DFT results

crystal, system, method, remark, segregation energy from the film's middle (negative if favorable) [eV per Ta]
"free-standing (101)-oriented anatase TiO2 film (I41/amd, 6 cation layers thick)", "(2×1) surface supercell, unpassivated, 1 Ta_Ti + 1 N_O per 39 Å², dopants in the top cation layer", r²SCAN on r²SCAN+rVV10 geometries, the same calculation in r2SCAN+rVV10 missed its lab check, -0.289
"slab model of the monoclinic ZrO2 (-111) surface (P21/c, free-standing, 6 cation layers)", "bare surfaces, 1 Ta-for-Zr and 1 N-for-O substitutions per 44 Å² cell, dopants in the second cation layer", LDA on r²SCAN+rVV10 geometries, the same calculation in r2SCAN+rVV10 missed its lab check, -0.231